When La3Ga5SnO14 (P321) is calculated with r2SCAN meta-GGA, the clamped-ion permittivity ε$_∞$ computed with the r2SCAN functional is 3.80.
When LaBiTe (P4/nmm) is calculated with r²SCAN+rVV10, the average volume per atom is 32.5 Å³ per atom.
When RbAl$_3$P$_6$O$_{20}$ (C222$_1$) is calculated with r2SCAN meta-GGA, the net magnetization is 0.00 μB/atom.
When Sr$_3$Zn$_2$In$_4$P$_6$ (R$\bar{3}$m) is calculated with r2SCAN meta-GGA, the highest hole effective mass in any crystal direction is 0.697 m_e, the energy separation to the next band at the valence band maximum is 0.52 eV and the heavier-carrier mean m* is 0.26 m_e.
We ran r2SCAN meta-GGA on SrH$_2$ (Fm$\bar{3}$m) (temperature: 300, carriers: holes, doping: 19) and found that its ε$_{inf}$ specified in the AMSET settings is 3.4.
When PdAsTe (P2$_1$3) is calculated with r2SCAN meta-GGA, the average volume per atom is 21.5 Å³ per atom.
We ran r2SCAN meta-GGA on PdGe$_2$Se$_2$S$_2$ (P2/m) and found that its electronic dielectric constant is 8.05.
When ZrTi$_2$O$_6$ (Pbcn) is calculated with r²SCAN with independent particles and HSE06's gap, where absorption reaches 1 per μm, the threshold energy hν for an absorption coefficient of 1 per micron is 4.91 eV.
When GeOSe (Cmc2$_1$) is calculated with r2SCAN meta-GGA, the electronic dielectric constant is 4.84.
When Ti2AlB2 (P-6m2) (compare: mixture) is calculated with RPBE, the RPBE equilibrium volume is 12.36 Å³ per atom and the RPBE formation energy is -0.776 eV per atom.
When Tl3Te4Br (P4/mmm) is calculated with r²SCAN+rVV10, the transparency bandwidth above the lowest plasmon energy is 0.00 eV, the hyperbolic bandwidth is 2.30 eV, the chroma C* is 37, the CIE L* is 84, the color coordinate a* is -7 and the CIELAB b* is 36.
We ran DD-RSH-CAM with spin-orbit coupling on Cs$_2$I$_5$Br (Cm) and found that its theoretical DD-RSH-CAM minimum direct gap minus fundamental gap is 0.01 eV.
We ran r2SCAN meta-GGA on CaNiGe$_2$ (Cmcm) and found that its average 700–1350 nm optical absorption per particle volume for a small spherical nanoparticle in water is 9.0 μm² per μm³ and its average 400–700 nm optical absorption per particle volume for a small spherical nanoparticle in water is 19.5 μm² per μm³.
When CsBiSe2 (R-3m) is calculated with DD-RSH-CAM with spin-orbit coupling, the theoretical bandgap is 1.35 eV.
When GaNH2 (P3m1) is calculated with r²SCAN+D4, the crystal density is 3.51 g/cm^3 and the energy above the convex hull of competing phases is -2 meV atom⁻¹.
We ran PBEsol against the same mixture on BaAl$_2$TeI$_6$ (P1) (compare: mixture) and found that its PBEsol energy relative to the mixture of competing phases is 25 meV atom⁻¹.
When KSbS$_2$ (C2/c) (temperature: 300, bands: hse06, carriers: holes, doping: 19) is calculated with AMSET (r²SCAN's bands fitted to HSE06's, with spin-orbit coupling), the p-type Seebeck coefficient S (10¹⁹ cm⁻³, 300 K, AMSET) is 280 uV/K, the AMSET power factor S²σ at optimal hole doping at room temperature is 3.9 μW/(cm K²) and the peak p-type ZT at room temperature with an assumed lattice thermal conductivity is 0.10.
We ran r2SCAN meta-GGA on Li3InP2 (I-42d) and found that its electronic dielectric constant is 7.50, its lowest Γ-point optical vibrational wavenumber is 99 cm-1 and its ω$_{max}$(Γ) with LO–TO splitting is 417 cm-1.
We ran r2SCAN meta-GGA on YCd2Sn (P4/mmm) and found that its r2SCAN electron-phonon resistivity at room temperature in the lowest-resistivity direction is 11.02 μΩ-cm, its resistivity anisotropy ρ$_{max}$/ρ$_{min}$ (r2SCAN) is 1.27, its phonon contribution to the resistivity at 77 K (Ziman formula, r2SCAN meta-GGA) is 2.36 μΩ-cm, its temperature coefficient of the phonon-limited resistivity at room temperature in r2SCAN is 0.347 % per K, its electron momentum relaxation time at room temperature (Drude model) is 13.5 fs and its Drude plasma frequency calculated with r2SCAN is 5.53 eV.
We ran r²SCAN+rVV10 on In$_3$PO$_4$ (P6$_3$) and found that its theoretical Kane energy E$_P$ of the lowest direct interband transition is 4.54 eV.
When Sc2RuAg2 (I4/mmm) is calculated with DFT (PBEsol), the theoretical bandgap is 0.00 eV.
When LaSI (Pmmn) is calculated with r2SCAN meta-GGA, the electronic dielectric constant is 4.24.
We ran r²SCAN, of the electrons alone, at long wavelengths on K3AlF6 (Fm-3m) and found that its refractive index is 1.380 and its linear birefringence is 0.000. As measured, K3AlF6 (I41/a) has a refractive index of 1.377 (at 589 nm).
We ran r2SCAN meta-GGA on Y$_2$Pa$_2$CH$_3$ (P3m1) and found that its net magnetization is 0.09 μB/atom.
We ran r2SCAN meta-GGA on K$_2$Pt$_2$B (I4cm) and found that its enthalpy of formation is -0.37 eV per atom.
When Sr$_2$CaHg$_2$ (I4/mmm) is calculated with DFT (PBEsol), the average volume per atom is 32.3 Å³ per atom.
When Li2InBTe4 (I-4) is calculated with r2SCAN meta-GGA, the enthalpy of formation is -0.51 eV per atom.
When Ta$_2$CN (R$\bar{3}$m) is calculated with r²SCAN, for the best-conducting or the mean polarisation (remark: above a zero of ε1 at 3.58 eV that is too damped to count), the first plasmon energy E$_p$ (best-conducting or mean polarisation) is 19.57 eV.
We ran an independent-particle absorption spectrum (r²SCAN, shifted to HSE06's gap) on MoSi2-type OsAl$_2$ (gap: HSE06, wavelength: 589, thickness: 500) and found that its theoretical energy of the absorption threshold above the fundamental gap is 1.12 eV, its polarization-dependent absorption edge shift is 0.04 eV, its absorption coefficient at 589 nm is 0.93 per μm, its maximum theoretical power conversion efficiency (PCE) of a solar absorber layer 500 nm thick is 7.4 %, its real refractive index (589 nm) is 4.26 and its 589 nm birefringence is 0.178.
When BaHg$_2$ (P6/mmm) is calculated with r2SCAN meta-GGA, the r2SCAN electron-phonon resistivity at room temperature in the lowest-resistivity direction is 48.02 μΩ-cm, the resistivity anisotropy ρ$_{max}$/ρ$_{min}$ (r2SCAN) is 1, the phonon contribution to the resistivity at 77 K (Ziman formula, r2SCAN meta-GGA) is 11.51 μΩ-cm, the temperature coefficient of the phonon-limited resistivity at room temperature in r2SCAN is 0.337 % per K, the Drude mean free time of electrons at room temperature from the r2SCAN functional is 5.9 fs and the Drude plasma frequency calculated with r2SCAN is 4.15 eV.
We ran r²SCAN, of the electrons alone on Ra$_2$SrCl$_6$ (P$\bar{6}$2m) and found that its linear birefringence is 0.024 and its refractive index is 1.762.
We ran derived from perturbation theory for the dielectric response (r²SCAN) on Ba$_2$PtTe (Fm$\bar{3}$m) and found that its largest principal refractive index is 3.37 and its average transverse effective charge of platinum is -2.58 e.